First-principles data

According to DFT (PBEsol), KCd2InTeSe3 [Cm] has a direction-averaged hole mass m_h (harmonic mean) of 0.286 m₀, a polycrystalline shear modulus in the Voigt-Reuss-Hill approximation of 8.14 GPa, a Hill Young's modulus E_H of 21.46 GPa, a maximum zone-centre phonon frequency ω_max of the modelled cell of 203.9 cm⁻¹, a Poisson's ratio (Hill) of 0.318 and a polycrystalline longitudinal sound velocity of 2.489 km s⁻¹.

According to DFT (PBEsol), Sc2In3GaN6 [C2/m] has a direction-averaged hole mass m_h (harmonic mean) of 0.577 m₀, a polycrystalline shear modulus in the Voigt-Reuss-Hill approximation of 109.0 GPa, a Hill Young's modulus E_H of 275.5 GPa, a Poisson's ratio (Hill) of 0.263 and a polycrystalline longitudinal sound velocity of 6.952 km s⁻¹.

At the BEEF-vdW level, KInS3 [Cmc21] shows a direction-averaged hole mass m_h (harmonic mean) of 1.012 m₀.

According to DFT (PBEsol), CaY2S3O [Cm] has a direction-averaged hole mass m_h (harmonic mean) of 0.630 m₀, a polycrystalline shear modulus in the Voigt-Reuss-Hill approximation of 38.00 GPa, a Hill Young's modulus E_H of 94.83 GPa, a Poisson's ratio (Hill) of 0.248 and a polycrystalline longitudinal sound velocity of 5.666 km s⁻¹.

At the rev-vdW-DF2 level, GeGaAsSe [P3m1] (remark: doubtful: the gap is so narrow that the bands may be inverted) shows a direction-averaged hole mass m_h (harmonic mean) of 0.176 m₀.

At the DFT (PBEsol) level, BeO2 [Pa-3] (remark: doubtful) shows a direction-averaged hole mass m_h (harmonic mean) of 1.047 m₀.

At the DFT (r2SCAN) level, Be2Cd2S3Te [R3m] shows a direction-averaged hole mass m_h (harmonic mean) of 0.386 m₀.

According to DFT (LDA), SrZnOTe [P6_3mc] has a direction-averaged hole mass m_h (harmonic mean) of 0.295 m₀.

According to r²SCAN+D3(BJ), Hf2ZrS4Se2 [Cm] has a direction-averaged hole mass m_h (harmonic mean) of 0.732 m₀, a maximum zone-centre phonon frequency ω_max of the modelled cell of 315.4 cm⁻¹ and a mixing enthalpy with respect to P31m Hf3S4Se2 and P31m Zr3S4Se2 of 0.366 meV atom⁻¹.

According to DFT (r2SCAN), Mg4TaPN6 [Cm] has a direction-averaged hole mass m_h (harmonic mean) of 1.675 m₀.

According to MN12-L, Hf3Se2S3Te [P1] has a direction-averaged hole mass m_h (harmonic mean) of 0.373 m₀.

At the r²SCAN+rVV10 level, Y2AlGaO4S2 [I4mm] shows a direction-averaged hole mass m_h (harmonic mean) of 0.798 m₀ and a mixing enthalpy with respect to P4mm YAlO2S and P4mm YGaO2S of 1.346 meV atom⁻¹.

At the DFT (PBEsol) level, BaAgBiTe3 [P21/m] shows a direction-averaged hole mass m_h (harmonic mean) of 0.886 m₀, a polycrystalline shear modulus in the Voigt-Reuss-Hill approximation of 17.46 GPa, a Hill Young's modulus E_H of 44.42 GPa, a Poisson's ratio (Hill) of 0.272 and a polycrystalline longitudinal sound velocity of 2.830 km s⁻¹.

At the TASK level, GaVO4 [P2/c] (remark: doubtful) shows a direction-averaged hole mass m_h (harmonic mean) of 1.191 m₀.

At the optB86b-vdW level, LuTaO4 [Cmcm] (remark: doubtful) shows a direction-averaged hole mass m_h (harmonic mean) of 2.343 m₀.

According to DFT (r2SCAN), Na4Ag2Br5Cl [Cmmm] has a direction-averaged hole mass m_h (harmonic mean) of 0.866 m₀, a maximum zone-centre phonon frequency ω_max of the modelled cell of 189.9 cm⁻¹ and a mixing enthalpy with respect to I4/mmm Na2AgCl3 and I4/mmm Na2AgBr3 of 9.102 meV atom⁻¹.